- α-cristobalite SiO2(101) surface with 4.9 single silanol groups/nm², reaction O-AlMe2* + Me2NNH2 → O-AlMe(NHNMe2)* + CH4 (co-reactant's ligand exchange; following O-H* + AlMe3 → O-AlMe2* + CH4; the grafted Al is bonded to one O and one OH of the surface), 1.63 nm² supercell: transition-state theory on HSE06-D3(BJ)//r²SCAN+rVV10 (remark: r2SCAN+rVV10 missed its lab check on barriers) log10(k/s⁻¹) from the adsorbed state at 100 °C 1.8, log10(k/s⁻¹) from the adsorbed state at 200 °C 3.9, log10(k/s⁻¹) from the adsorbed state at 300 °C 5.2, log10(k/s⁻¹) from the adsorbed state at 400 °C 6.2
- amorphous 4:1:1 indium-gallium-zinc oxide, O atom (bonded to 3 In and 1 Zn; 3.84 Å from the defect) at interstitial H (charge +1; as a hydroxyl; nearest metals In at 2.5 Å, Zn at 2.5 Å, In at 2.6 Å, In at 2.8 Å and In at 3.0 Å): DFT (r2SCAN) (remark: not checked against measurements; a learned potential made the glass; without the cell's charged background, about 0.2 eV higher per unit of positive charge; with the core hole its sign may differ) initial-state oxygen 1s core-electron binding energy minus its mean value in the film without defects -0.19 eV, O 1s binding energy shift in the initial-state approximation, relative to the same atom without the defect 0.07 eV
- hydroxylated α-Al2O3(0001) with 5.1 terminal and 5.1 bridging OH per nm², etch step *Al + *OH + HCl(g) + H2O(g) → *Al-Cl + H2O(g) + H2O(g) (HCl turning OH into H2O, with H2O as the proton's relay), 1.37 nm² surface cell: RPBE//r²SCAN+rVV10 (remark: not checked against measurements) coadsorption energy E_coads of both reactant molecules (negative = bound) -0.13 eV, overall reaction energy (isolated reactants to isolated products) -0.19 eV, energy of reaction for the most favourable site examined, with reactants and products at infinite separation -0.28 eV, reaction energy from separated reactants to adsorbed products -0.85 eV, product desorption energy (total for both gas molecules) 0.66 eV
- amorphous InGaZnO4 surface with 6.9 OH groups per square nanometer, reaction O-H* + SiH2Cl2 → O-SiH2Cl* + HCl (first ligand exchange), 1.16 nm² supercell: r²SCAN+rVV10 (remark: one patch of a glass that a learned potential made) Δμ_⊥ per cell after the step vs. the surface before it (positive outward, any gas product removed) -0.09 e Å
- aminated m-HfO2(001) (3.8 bridging NH2, 3.8 bridging OH per nm²) with adsorbed ClF3, molecular adsorption, coverage 0.95 nm⁻²: ωB97M-V//r²SCAN+rVV10 (remark: not checked against measurements; the surface is metastable, as it has a lower form; at best metastable, as a reacted form is lower in r2SCAN+rVV10) adsorption energy E_ads (negative = exothermic) -0.44 eV
- N-on-O substitution close to the Al2O3/GaN(0001) heterointerface, 1.8 Å inside the a-Al2O3 layer, measured from interface 2 with the N-face (000-1) of GaN, site bonded to 3 Al atoms: TASK (remark: one site in one model; the defect moves or rebonds away from this site; the same calculation in HSE06 missed its lab check) U_eff = E(q+1) + E(q−1) − 2E(q) at q = 0 0.71 eV
- beta-Ga2O3 (C2/m), S on O's site, charge +1, spin 1/2, on the O site with 3 Ga at a mean 1.91 Å, about C1 symmetry, nucleus: S with 3 Ga at 2.22 to 2.46 Å and 1 O at 2.54 Å, part of the defect and with the most spin: hybrid DFT (HSE06) (remark: this charge is never the stable one) C_Q(³³S) -32.0 MHz, quadrupolar asymmetry parameter η_Q 0.35, atomic spin population (Voronoi partitioning) 0.564 electrons, net s-electron spin within the atom's projector augmented-wave sphere 0.021 electrons, atomic p spin population ρ_p (PAW sphere) 0.367 electrons, N_d↑ − N_d↓ in the atom's PAW sphere 0.001 electrons
- BAs (F-43m) with a substitutional germanium concentration of 1.1×10²¹ cm⁻³ (3.12% of the boron sublattice), periodic neutral impurities, r2SCAN lattice of the undoped host, spin-orbit coupling neglected: HSE06 on r²SCAN geometries (remark: not checked against measurements) number of conduction electrons per impurity atom 1, calculated undoped band-gap energy E_g0 1.825 eV
- wet-etch step in which aqueous F⁻ with NH4⁺ cleaves the Si-Si bond of SiF3-SiH3 (cluster model of Si), extra explicit H2O: 3, etchant: 1 mol/L, preassociated, mechanism: associative: PBE0-D3(BJ)/SMD//B3LYP-D4 (remark: this method missed its lab check) ΔG‡(25 °C, largest rise from reactants or any earlier minimum) 85.0 kJ mol⁻¹, log10 of the per-bond transition state theory rate in s⁻¹ at 25 °C with 1 M preformed etchant complex -2.1
- charge-compensated Sr-doped tetragonal ZrO2 (P42/nmc) with Sr on 6.25% of cation sites and vacancies on 3.12% of O sites, in-plane cell vectors of the polar phase's (001) plane scaled by -2% biaxial strain, own orientation of lowest energy, one special quasi-random Zr30Sr2O62 cell: HSE06 on r²SCAN+rVV10 geometries (remark: the same calculation in r2SCAN+rVV10 missed its lab check) ΔE vs. polar Pca21 film -11.7 meV per formula unit
- gallium nitride, B–B defect pair (BGa–BGa), charge +1, C1 symmetry, local vibrational mode: the 10th highest of 13 found about its light atoms, in a phonon gap: DFT (r2SCAN) (remark: its lab check passed, but had no case like this; further local modes may be missing) vibrational isotope shift Δν in the harmonic approximation with both B atoms of the complex changed from ¹¹B to ¹⁰B 3.5 1/cm
- Y transport along the Σ11 (113)/[1-10] symmetric tilt grain boundary in face-centred cubic Rh: DFT-PBEsol (remark: the same calculation in r2SCAN missed its lab check) activation enthalpy of diffusion in the [1-10] direction, including any defect formation enthalpy 2.74 eV, activation enthalpy of diffusion in the [33-2] direction, including any defect formation enthalpy 3.34 eV, minimum activation energy over directions, referenced to bulk diffusion -0.73 eV, ΔQ + E_seg for the direction of lowest activation energy, with ΔQ = Q_gb − Q_bulk -1.36 eV
- Nb(CH3)3Cl2* → Nb(CH3)3Cl* + Cl* step on Si-terminated NbSi2(10-12) at a N(CH3)2 precoverage of 3.3 nm⁻², surface cell area 1.53 nm²: optB88-vdW//rev-vdW-DF2 (remark: the same calculation in rev-vdW-DF2 missed its lab check on clean surfaces' barriers; the layer rearranges into a higher form than its reference, and a lower one may exist; the surface itself rearranges; the search may have missed a lower arrangement of the layer) forward barrier E_a,fwd, referenced to the adsorbed reactant 0.12 eV
- Al(N(CH3)2)2(Me-amd)/NiAl(110) (Al/Ni-terminated), Me-amd: N,N'-dimethylacetamidinate: detailed balance with unit sticking on optB88-vdW//rev-vdW-DF2 (remark: the same calculation in rev-vdW-DF2 missed its lab check on binding energies) log10 k_des(200 °C) in s⁻¹ -1.6, log10 k_des(300 °C) in s⁻¹ 2.8
- c-boron nitride, Si–H defect pair (Si_B–H_i), charge 0, C3v symmetry, atom: the defect's H, with 1 Si and 3 B as neighbours: DFT (r2SCAN) ω_E (stiffest axis, all other atoms clamped) 2665 1/cm, ν̃_E (intermediate-stiffness axis, all other atoms fixed) 1787 1/cm, Einstein-oscillator wavenumber ν̃_E for one atom vibrating along its axis of smallest force constant in an otherwise rigid lattice 1784 1/cm
- layered hexagonal Al0.75Sc0.25N, held flat, with Hf substituted on 6.25% of cation sites and 2.08% of cation sites left vacant for charge compensation, in-plane cell vectors of the wurtzite phase's (0001) plane scaled by -1% biaxial strain, one special quasi-random Al32Sc12Hf3N48 cell: HSE06 on r²SCAN+rVV10 geometries (remark: not checked against measurements) top of the valence band relative to that in the wurtzite film after aligning at the anion sites 0.65 eV, E_CBM − E_CBM(wurtzite film), aligned at the anions -0.29 eV